Simulation summary

Formula  Space group  Case  Method  Longest Sb–neighbour distance in the first coordination sphere [Å]  Strain perpendicular to the (001) plane [%]
monoclinic ordered Sb2S1.5Se1.5  Pm, no. 6  +1.2% equibiaxial strain in (001)  PBE+D3(BJ)  3.316  -1.044